Computed values

hybrid DFT (HSE06) gives Cl on O's site in amorphous In-Ga-Zn oxide (In:Ga:Zn = 2:1:2) (remark: a learned potential made the glass; not checked against measurements) a standard deviation over sites of the reaction energy for filling the O vacancy from ½Cl2 (charge 0 when empty, +1 when filled, Fermi level at the CBM) of 0.38 eV and a standard deviation over sites of the reaction energy for filling the O vacancy from ½Cl2 (charge +2 when empty, +1 when filled, Fermi level at the CBM) of 0.57 eV.